Computed values

Compound; Space group; Case; Theory; Remark; Result
orthorhombic Ni2Si; Pnma; Si-site Cl (Cl_{Si}); LAK + defect scattering theory; not checked against measurements; isotropic average of the dilute-limit defect resistivity per at.% 30.7 μΩ cm per at.%
an O vacancy holding one H in amorphous Ga-Zn oxide (Ga:Zn = 1:2); -; charge +1, with H bonded to Ga at 1.58 Å, Zn at 2.12 Å, and 2.56 Å from the nearest O; r²SCAN; "a learned potential made the glass; this method's wavenumbers just missed their lab check"; "highest hydrogen mode frequency, harmonic 1799 1/cm; Bader charge of H -0.44 e"
dehydrated amorphous SiO2 with strained, exposed Si sites and 1.4 free OH/nm²; -; C atom (bonded to H, O and 2 C) of intact adsorbed iPrOH, coverage 0.69 per nm²; PBEsol ΔSCF on r2SCAN+rVV10 geometries; "not checked against measurements; one small patch, and a learned potential made the glass; the surface is metastable, as it has a lower form; at best metastable, as a reacted form is lower"; core-level C 1s binding-energy shift (relative to C bonded to H, O and 2 C in gaseous iPrOH) 1.27 eV
surface reaction SiClF2_ads → SiF2_ads + Cl_ads on CoSi2(110), Co/Si termination; -; -; harmonic transition-state theory on r2SCAN+rVV10//rev-vdW-DF2; "the same calculation in rev-vdW-DF2 missed its lab check on barriers; the saddle has no imaginary mode on a rigid slab"; "log₁₀ of the forward rate constant k_f (s⁻¹) at 200 °C 12.0; log₁₀ of the forward rate constant k_f (s⁻¹) at 300 °C 12.1; log₁₀ of the forward rate constant k_f (s⁻¹) at 400 °C 12.2; log10 of the site-normalized backward rate constant in s⁻¹ at unit coverages, 300 °C 11.6"
NiAl; Pm-3m; free-standing 1.07 nm thick (111) film, 13 atomic layers, both faces Al-terminated, with 7.1 F atoms/nm² adsorbed in an ordered layer on the top face, 300 K, current along [1-21]; RPBE on rescaled r2SCAN geometries; not checked against measurements; "ballistic conductance per unit width 9.42 G₀/nm; ballistic conductance per unit cross-sectional area 0.668 ×10¹⁵ S/m²; specific ballistic conductance (G/A) divided by its bulk value 0.658; conductivity ratio σ/σ_bulk assuming equal, constant relaxation times 0.552; ballistic conductance relative to the clean film along the same crystal direction 0.953"
gaseous Mo(iPrCp)H2; -; name: dihydrido(isopropylcyclopentadienyl)molybdenum; ωB97M-V//ωB97X-D3(BJ); "not checked against measurements; a ground state's spin is unsure"; "AEA 1.10 eV; vertical electron detachment energy of the anion 1.27 eV"
O vacancy near an interface of the HfO2/SiO2/Si(001) stack; -; 0.1 Å into the amorphous HfO2 from interface 2, the first interface of SiO2 with HfO2, at a site bonded to 2 Hf + 1 Si, Fermi level at the VBM of Si, against O2 molecules; HISS; "one site in one model; not converged with the cell's size; not checked against measurements"; formation energy of the defect with charge q = -1 7.74 eV
gas-phase reaction [SnF2]2 → 2 SnF2; -; -; CCSD(T)//PBE0-D3(BJ); -; heat of dissociation at 298 K 156.7 kJ mol⁻¹
iron–thallium neutral-atom pair in isolation; -; lowest electronic state found, head-on collision, by centre-of-mass energy; scalar-relativistic r2SCAN; "not checked against measurements; lacks spin-orbit coupling, which matters here"; "closest-approach distance at 1 eV 2.003 Å; closest-approach distance at 3 eV 1.883 Å; closest-approach distance at 10 eV 1.669 Å; closest-approach distance at 30 eV 1.428 Å; closest-approach distance at 100 eV 1.139 Å"
the gas-phase silylation Ru(EtCp)(dmpd) + SiH4 → Ru(EtCp)(SiH3) + Hdmpd; -; Hdmpd: 2,4-dimethyl-1,3-pentadiene, dmpd: 2,4-dimethylpentadienyl; ωB97M-V//ωB97X-D3(BJ); -; "Eckart κ(T) for the highest transition state at T = 100 °C 1; Eckart κ(T) for the highest transition state at T = 200 °C 1; Eckart κ(T) for the highest transition state at T = 300 °C 1; Eckart κ(T) for the highest transition state at T = 400 °C 1"
reaction CuCl* → Cu* + Cl* on Al-terminated θ-CuAl2(001) precovered with 6.8 CH3 per nm²; -; 1.46 nm² cell; harmonic transition-state theory on optB88-vdW//rev-vdW-DF2; "the same calculation in rev-vdW-DF2 missed its lab check on clean surfaces' barriers; the saddle has no imaginary mode on a rigid slab; the surface itself rearranges; the layer rearranges into a higher form than its reference, and a lower one may exist"; log10 of the reactive sticking coefficient at 300 °C, neglecting site blocking by the layer 0.0
diamond cubic Si; -; complex formed by the F interstitial and the O interstitial (F_{i}–O_{i}), charge +1, C1 but nearly Cs symmetry, local vibrational mode: the 2nd highest of 3; r²SCAN; -; "kinetic energy distribution (KED) fraction for one silicon atom 1.61 Å from the defect's oxygen 0.35; kinetic energy distribution (KED) fraction for one silicon atom 1.66 Å from the defect's oxygen 0.33; fractional contribution of the defect's oxygen atom to the kinetic energy of the mode 0.28; fractional contribution of the defect's fluorine atom to the kinetic energy of the mode 0.03; tilt of the defect O atom's oscillation direction away from ⟨111⟩ 5 deg"
orthorhombic Rh2Si; Pnma; Rh_Si-V_Si pair; RPBE; "the same calculation in r2SCAN missed its lab check on diffusion in compounds; a lower path may exist"; "E_m (∥ a) 2.38 eV; diffusion activation energy Q along the a axis, defect formation plus migration, stoichiometric composition at 300 °C 4.97 eV; migration barrier along the a axis relative to the lowest metastable state on the path 2.31 eV; migration energy along the b axis 2.29 eV; total diffusion barrier along the b axis including defect formation, at stoichiometry and 300 °C 4.88 eV; migration barrier along c 2.64 eV"
bare W(110) versus amorphous SiO2 with 4.1 OH per nm²; -; "initial uptake of tricarbonyl(trimethylenemethane)ruthenium after the inhibitor butanal (100 Pa; a full layer wherever it stays), precursor at 10 Pa"; transition-state theory on optB88-vdW//r2SCAN+rVV10 (no better than guessing on published processes); "r2SCAN+rVV10 missed its lab check on sticking probabilities; first steps on ideal surfaces, not a film's selectivity; one patch of a glass that a learned potential made; the reference surface relaxed to a lower form; the slab has a lower form; this approach missed its lab check on selectivity; uptake on W(110) is rough"; log10 of the uptake rate ratio of W(110) to SiO2 at 150 °C -12.6
Ti cluster with 5 atoms on W(110); -; unreacted with the surface; r2SCAN+rVV10; this method missed its lab check; energy of the heaped or upright form less the flat-lying form 2.11 eV
amorphous In-Ga-Zn oxide (In:Ga:Zn = 1:3:6); -; "Zn atom (neighbours O at 1.88, 1.91, 1.95 and 2.32 Å; nearest metal Ga at 2.95 Å; 4.86 Å from the defect) at an O vacancy holding one H (charge 0; as H on metal; the missing O was bonded to 1 Ga and 3 Zn; nearest metals Ga at 1.8 Å, Zn at 2.0 Å, Zn at 2.0 Å, Zn at 2.6 Å and In at 3.3 Å)"; r²SCAN; "not checked against measurements; a learned potential made the glass; the isotropic part lacks core polarization; this form is never the stable one in HSE06"; "⁶⁷Zn isotropic hyperfine parameter A_iso 9.5 MHz; smallest-magnitude ⁶⁷Zn A-tensor principal component 9.2 MHz; principal ⁶⁷Zn hyperfine coupling constant of intermediate magnitude 9.3 MHz; ⁶⁷Zn hyperfine principal value (largest in magnitude) 10.2 MHz"
Ga vacancy with 3 added H near the amorphous HfO2/amorphous InGa3Zn2O8 interface; -; 3.0 Å into the amorphous InGa3Zn2O8 from interface 1; HSE06; "one site in one model; includes a wider rearrangement of the stack; not checked against measurements"; "binding energy of 3 H relative to free atoms (positive = bound), in charge state 0 before and after 12.12 eV; binding energy of 3 H relative to free atoms (positive = bound), with the Fermi level at midgap of amorphous InGa3Zn2O8 12.59 eV; total detachment energy of 3 H to free atoms, Fermi level at the conduction band edge of amorphous InGa3Zn2O8 10.15 eV"
monoclinic (P21/c) ZrO2 with La on 12.5% of the cation sites, Ti on 6.25% of the cation sites and compensating vacancies on 3.12% of the O sites; -; stress-free, one quasi-random Zr26La4Ti2O62 cell; LDA; not checked against measurements; "pseudocubic short-axis length 5.133 Å; intermediate-length cell edge in the pseudocubic setting 5.186 Å; longest cell edge in the pseudocubic setting 5.294 Å"
gaseous InMe2(OAc); -; name: (acetato)dimethylindium; ωB97M-V//ωB97X-D3(BJ); -; energy of the relaxed cation relative to the cation at the neutral geometry -1.02 eV
bilayer α-In2Se3 (tetrahedral sides facing away from each other) sliding from AbBcA BaCcB to AbBcA CbAaC stacking; -; at -4% biaxial strain, sites lettered from the bottom, anions in capitals; optB86b-vdW; "not checked against measurements; a layer's own planes slip at some shifts, so it may keep its form only by symmetry; sensitive to the choice of valence shells"; "interlayer binding energy per unit area 20.36 meV/Å^2; maximum shear stress along the interlayer sliding path 329 MPa"
the reaction Si2H6* → 2 SiH3* on Si-terminated tetragonal MoSi2(112) precovered with 7.3 O per nm²; -; 1.24 nm² cell; RPBE//rev-vdW-DF2; "the layer has a lower arrangement that the search missed; the surface itself rearranges; counts from the reactant's rearranged layer; may include a further rebuilding of the surface; DFT didn't follow the whole path"; transition-state energy relative to that on the clean surface, both referenced to the gas phase -0.17 eV
bare TiN(100); -; "reaction [C4H10O3Si]H* + MoO2Cl2 → [C4H10O3Si]MoOCl2(OH)* at a full inhibitor layer of butyltrihydroxysilane (bound by Si(nBu)(OH)3 → SiC4H11O3* + ½ H2; 5.6 per nm²), 1.78 nm² cell, gas at 10 Pa"; transition-state theory on optB88-vdW//r2SCAN+rVV10; "not checked against measurements; a higher saddle may lie on the way; the product can fall back, so it assumes a further step that takes 1 s; with estimated vibrations"; "log10 of the net turnover frequency in s⁻¹ at 250 °C, neglecting competing reactions -35.0; log10 of the net turnover frequency in s⁻¹ at 400 °C, neglecting competing reactions -30.6; log10 of the net turnover frequency in s⁻¹ at 550 °C, neglecting competing reactions -27.8"
bond scission of adsorbed SiH(CH3)3 that gives Si(CH3)3* and H* on copper (111); -; -; rev-vdW-DF2; not checked against measurements; ΔE_rxn (species adsorbed separately) -0.15 eV
gas-phase reaction TeMeEt → TeMe + Et; -; -; a collision-limit estimate on CCSD(T)//PBE0-D3(BJ); "not checked against measurements; spin-orbit coupling is treated only roughly"; "maximum possible log10 k∞ at 200 °C, k∞ in s⁻¹ -5.1; maximum possible log10 k∞ at 300 °C, k∞ in s⁻¹ -0.9; maximum possible log10 k∞ at 400 °C, k∞ in s⁻¹ 2.0"
low-density non-crystalline InGaZnO4 (mass density 4.75 g/cm³); -; "Ga atom (bonded to 5 O; to 4 O without the defect; 3.59 Å from the defect) at interstitial H (charge -1; as H on metal; nearest metals In at 1.9 Å, In at 1.9 Å, Ga at 3.2 Å, Ga at 3.2 Å and Zn at 3.3 Å)"; LAK on r2SCAN geometries; "such values missed their lab check; a learned potential made the glass; usually not the lowest form at this charge; includes a lasting rearrangement of the glass"; gallium-71 quadrupolar coupling C_Q 11.3 MHz
perovskite compound PbHfO3; -; stress-free, space group R3c, pseudocubic axes a ≤ b ≤ c; PBEsol; not checked against measurements; "mean interoctahedral B–X–B bond angle 161.5 deg; largest cell-angle deviation Δθ_max from 90° 0.3 deg"
C6H6* + O* → cyclo[CCHCHCHCHCH]* + OH* on the Mo(110) surface; -; -; rev-vdW-DF2; -; "length of the breaking C-H bond in the transition state 1.57 Å; d(H–O) at the transition state for the incipient bond 1.17 Å; ν_imag of the transition state (magnitude, slab frozen) 1140 1/cm; transition-state net Bader charge of the adsorbate -1.84 e; ZPE(TS) − ZPE(reactant state) -0.12 eV"
a-HfO2 with a surface OH coverage of 6.7 per nm²; -; "reaction O-[C3H9Si]* + Hf(MeCp)2Me(OMe) → O-Hf(MeCp)2(OMe)* + [C3H9Si]Me (Hf(MeCp)2Me(OMe) = methoxo(methyl)bis(methylcyclopentadienyl)hafnium) at a full inhibitor layer of (dimethylamino)trimethylsilane (bound by SiMe3(NMe2) + H* → SiC3H9* + C2H7N; 2.5 per nm²), 1.19 nm² cell"; optB88-vdW//r2SCAN+rVV10; "not checked against measurements; a higher saddle may lie on the way; a spectator ligand has slipped on or left its metal; an unconfirmed saddle; one patch of a glass that a learned potential made"; "ΔE‡ relative to the separated reactants 2.45 eV; activation energy from the adsorbed state 3.53 eV"
amorphous In-Ga-Zn oxide (In:Ga:Zn = 2:2:1); -; hydroxyl's O at interstitial H (charge +1); r2SCAN with a full core hole; "such values missed their lab check; a learned potential made the glass; some sites include a lasting rearrangement of the glass"; "O K-edge onset shift relative to the same atom without the defect, averaged over 16 sites 1.79 eV; change in onset energy of an atom's O K-edge absorption on introducing the defect, lowest of 16 sites 1.01 eV; O K-edge XANES onset shift vs. the same atom without the defect (max of 16 sites) 2.59 eV; site-to-site variation in the shift of the oxygen K-edge onset (1σ, 16 sites) 0.43 eV; chemical shift of the O K-edge NEXAFS onset from the same atom's defect-free value, mean across the 3 sites with 1 Ga and 1 Zn in the first coordination shell 1.87 eV; chemical shift of the O K-edge NEXAFS onset from the same atom's defect-free value, mean across the 3 sites with 1 In and 1 Ga in the first coordination shell 1.22 eV"
reaction Al(CH3CH(CH2)CH3)3I* → Al(CH3CH(CH2)CH3)2I* + CH3CH(CH2)CH3* on Al-terminated γ-TiAl(110); -; -; RPBE//rev-vdW-DF2; -; barrier height from the adsorbed reactant to the transition state 0.58 eV
rupture of the Si–O bond of Si(OH)2F-OSiH3 (a molecular model of SiO2) by H2PO4⁻-assisted water attack in aqueous medium; -; 3 further explicit waters, etchant at 1 mol/L, associative path; PBE0-D3(BJ)/SMD//B3LYP-D4; this method missed its lab check; "Gibbs energy change ΔG for forming the prereaction complex from the separated reactants at 25 °C -10.0 kJ mol⁻¹; G(TS1) − G(separated reactants) for Si–O formation at 25 °C 40.7 kJ mol⁻¹; Gibbs free energy of the first intermediate (adduct) relative to the separated reactants at 25 °C 24.6 kJ mol⁻¹; ΔG(IM2) relative to isolated reactants (adduct, T = 25 °C) 28.9 kJ mol⁻¹; Gibbs free energy of TS3 (Si-O bond cleavage and H transfer) relative to the separated reactants at 25 °C 47.1 kJ mol⁻¹; ΔG of the product complex vs. separated reactants (25 °C) 6.8 kJ mol⁻¹"
amorphous Al2O3 on amorphous InGaZnO4; -; "O atom (bonded to 1 H at 0.99 Å, 1 Ga at 1.90 Å and 1 Zn at 1.99 Å; bonded to the added H; 2.2 Å into the amorphous InGaZnO4 from the interface) at a Ga vacancy with added 2 H (charge +1; 2.0 Å into the amorphous InGaZnO4 from the interface) in a stack"; HSE06 ΔSCF; "atoms' shifts narrowly missed their lab check; one small model of the interface; includes a wider rearrangement of the stack; a lower structure may be missing"; O 1s BE shift (reference: mean peak position inside the amorphous InGaZnO4, defect absent) 1.85 eV